Calculated properties

formula	system	theory	remark	result
reaction Mo((CH3)3CN)2(CH3)Cl* → Mo((CH3)3CN)2Cl* + CH3* on Mo(110)	-	harmonic transition-state theory on rev-vdW-DF2	this method missed its lab check on barriers; further bonds break past the saddle	log10(k_rev/s⁻¹) at 300 °C, per site at unit coverages 8.3
reaction Ir(C2H4)2(Cp)* → Ir(C2H4)(Cp)* + C2H4* on Al/Ir-terminated IrAl(110)	-	harmonic transition-state theory on RPBE//rev-vdW-DF2	only an estimate, as no saddle converged	log10(k_rev/s⁻¹) at 300 °C, per site at unit coverages -13.3; log10 γ at 300 °C, γ = reaction probability per gas-surface collision -24.3
the reaction SiH2Cl2* → SiH2Cl* + Cl* on Ir(111)	-	harmonic transition-state theory on r2SCAN+rVV10//rev-vdW-DF2	the same calculation in rev-vdW-DF2 missed its lab check on barriers; it probably has a faster way to split; only an estimate, as no saddle converged; a reactant or product has no intact minimum	log10(k_rev/s⁻¹) at 300 °C, per site at unit coverages -1.8
reaction Hf(N(CH3)2)2N* → Hf(N(CH3)2)N* + N(CH3)2* on Hf/N-terminated HfN(100)	-	harmonic transition-state theory on optB88-vdW//rev-vdW-DF2	the same calculation in rev-vdW-DF2 missed its lab check on barriers; the program warned about an electronic state; the saddle has no imaginary mode on a rigid slab	log10(k_rev/s⁻¹) at 300 °C, per site at unit coverages 7.9
CH₄* → CH₃* + H* on Rh(111) at a CH₃ precoverage of 7.9 nm⁻²	in-plane cell area 1.01 nm²	harmonic transition-state theory on r2SCAN+rVV10//rev-vdW-DF2	the same calculation in rev-vdW-DF2 missed its lab check on clean surfaces' barriers; the layer rearranges into a higher form than its reference, and a lower one may exist; the barrier may be too high, as the path starts above the reactants' lowest state; the search may have missed a lower arrangement of the layer; the slab's lower magnetic state isn't used	log10(k_rev/s⁻¹) at 300 °C, per site at unit coverages 10.2
reaction SiN(CH3)2* → N(CH3)2* + Si* on Si-terminated tetragonal MoSi2(112)	-	harmonic transition-state theory on RPBE//rev-vdW-DF2	no saddle, as the path falls straight to the products	log10(k_rev/s⁻¹) at 300 °C, per site at unit coverages 5.9
reaction Ti(N(CH3)2)2* → Ti(N(CH3)2)* + N(CH3)2* on Al-terminated Al3Ti(110)	-	harmonic transition-state theory on rev-vdW-DF2	this method missed its lab check on barriers; the program warned about an electronic state	log10(k_rev/s⁻¹) at 300 °C, per site at unit coverages 9.9
Mo(NH₂)(CO)₂(ad) → Mo(NH)(CO)₂(ad) + H(ad) on β-Mo₂N(001) (Mo/N-terminated)	-	harmonic transition-state theory on RPBE//rev-vdW-DF2	-	log10(k_rev/s⁻¹) at 300 °C, per site at unit coverages -1.7